When germanium-doped ZrO2 in the polar Pca2_1 phase, Ge on 6.25% of cation sites ((001) film at -1% biaxial strain, one quasi-random Zr30Ge2O64 cell, uniform polarization reversal with the polar and spacer layers swapping roles) is calculated with DFT (PBEsol) (remark: not checked against measurements), the barrier height for polarization switching is 19.7 meV per formula unit, the energy difference between the reversed and initial states at fixed dopant positions is 0.0 meV per formula unit and the spontaneous polarisation along c, taken as half the switched charge is 48.4 μC cm⁻². When polar orthorhombic (Pca21) HfO2 with Al on 6.25% of the cation sites and compensating vacancies on 1.56% of the O sites, with the dopants filling adjacent cation planes in turn, normal to the polar phase's c axis (stress-free, Hf30Al2O63 cell, lowest unconstrained path found for polarization reversal in 32 formula units) is calculated with r2SCAN meta-GGA (remark: not checked against measurements), the barrier height for polarization switching is 53.4 meV per formula unit. When polar orthorhombic (Pca21) ZrO2 with Ca on 3.12% of the cation sites and compensating vacancies on 1.56% of the O sites ((001) film at 0% biaxial strain, one quasi-random Zr31CaO63 cell, uniform polarization reversal through the tetragonal structure) is calculated with DFT-LDA (remark: not checked against measurements), the barrier height for polarization switching is 29.5 meV per formula unit, the energy difference between the reversed and initial states at fixed dopant positions is 13.2 meV per formula unit and the spontaneous polarisation along c, taken as half the switched charge is 51.0 μC cm⁻². We ran r²SCAN+rVV10 on the polar Pca2₁ phase of Hf0.5Zr0.5O2 with 3.12 cat.% Ga and F on 1.56% of anion sites (stress-free, one quasi-random Zr16Hf15GaO63F cell, uniform polarization reversal with the polar and spacer layers swapping roles) (remark: not checked against measurements; another path to the same state is lower) and found that its barrier height for polarization switching is 92.8 meV per formula unit. We ran HSE06 on r²SCAN+rVV10 geometries on cation-codoped polar orthorhombic HfO2 containing Y (12.5% of cation sites) and Nb (12.5% of cation sites) (stress-free, one quasi-random Hf24Y4Nb4O64 cell, uniform polarization reversal through the tetragonal structure) (remark: not checked against measurements) and found that its barrier height for polarization switching is 43.6 meV per formula unit. When polar orthorhombic (Pca21) Hf0.5Zr0.5O2 with Gd on 6.25% of the cation sites and compensating vacancies on 1.56% of the O sites (stress-free, one quasi-random Hf15Zr15Gd2O63 cell, lowest unconstrained path found for polarization reversal in 32 formula units) is calculated with HSE06 on r²SCAN+rVV10 geometries (remark: not checked against measurements), the barrier height for polarization switching is 39.5 meV per formula unit. We ran r2SCAN meta-GGA on w-Al0.75Sc0.25N:Lu with Lu at 8.33% of cation sites (stress-free, one quasi-random Al32Sc12Lu4N48 cell, uniform polarization reversal through the layered hexagonal structure) (remark: not checked against measurements) and found that its barrier height for polarization switching is 119.7 meV per formula unit, its energy difference between the reversed and initial states at fixed dopant positions is 12.3 meV per formula unit and its spontaneous polarisation along c, taken as half the switched charge is 110.3 μC cm⁻². When cation-codoped polar orthorhombic ZrO2 containing Lu (3.12% of cation sites) and Ta (3.12% of cation sites) (stress-free, one quasi-random Zr30LuTaO64 cell, uniform polarization reversal through the tetragonal structure) is calculated with HSE06 on r²SCAN+rVV10 geometries (remark: not checked against measurements), the barrier height for polarization switching is 39.7 meV per formula unit. We ran r²SCAN+rVV10 on wurtzite AlN with Sc on 33.3% of the cation sites ((0001) film at +3% biaxial strain, one quasi-random Al32Sc16N48 cell, uniform polarization reversal through the layered hexagonal structure) (remark: not checked against measurements) and found that its barrier height for polarization switching is 65.2 meV per formula unit and its energy difference between the reversed and initial states at fixed dopant positions is 1.2 meV per formula unit. When wurtzite AlN co-doped with Ca (4.17% of cation sites) and Hf (4.17% of cation sites) (stress-free, one quasi-random Al44Ca2Hf2N48 cell, uniform polarization reversal through the layered hexagonal structure) is calculated with HSE06 on r²SCAN+rVV10 geometries (remark: not checked against measurements), the barrier height for polarization switching is 200.3 meV per formula unit. We ran HSE06 on r²SCAN+rVV10 geometries on w-Al0.67Sc0.33N:B with B at 8.33% of cation sites (stress-free, one quasi-random Al28Sc16B4N48 cell, lowest unconstrained path found for polarization reversal in 48 formula units) (remark: not checked against measurements) and found that its barrier height for polarization switching is 48.4 meV per formula unit. We ran DFT (PBEsol) on w-AlN:Gd with Gd at 25% of cation sites (stress-free, one quasi-random Al36Gd12N48 cell, uniform polarization reversal through the layered hexagonal structure) (remark: not checked against measurements) and found that its barrier height for polarization switching is 230.4 meV per formula unit and its energy difference between the reversed and initial states at fixed dopant positions is 11.0 meV per formula unit.